DFT results

Crystal & Space group & Case & Functional & Surface energy γ [J/m2] \\
\hline
(100)-oriented In2AlSb3 surface & I-4m2 & 9.2 Å slab & DFT-PBE & 0.4 \\